Calculated properties

With HSE06, we obtain for V(Al)-N(O) in theta-Al2O3 (charge -2, spin 1, on the Al site with 4 O at a mean 1.77 Å and the O site with 3 Al at a mean 1.83 Å, about Cs symmetry, nucleus: Al with 5 O at 1.84 to 2.09 Å and 1 N at 1.93 Å, 1.93 Å from the atom with the most spin, mean of 2 alike) (remark: the isotropic part lacks core polarization) an aluminum-27 A-tensor principal value closest to zero of -5.60 MHz, a principal ²⁷Al hyperfine coupling of second-largest magnitude of -13.3 MHz and a ²⁷Al principal hyperfine constant A_ii (largest in magnitude) of -13.8 MHz.
With optB88-vdW//rev-vdW-DF2, we obtain for the reaction Si3H8* + F* → SiH3SiH2SiH2* + HF* on Si-terminated C54-TiSi2(111) precovered with 13.2 F per nm² (1.36 nm² cell) (remark: the same calculation in rev-vdW-DF2 missed its lab check on clean surfaces' barriers; the surface itself rearranges; the layer rearranges into a lower form than its reference; it may split as it lands; the layer has a lower arrangement that the search missed; the barrier may be too high, as the path starts above the reactants' lowest state; the search may have missed a lower arrangement of the layer; may include a further rebuilding of the surface; the layer is metastable) a transition-state energy relative to the separately adsorbed reactants of 2.72 eV.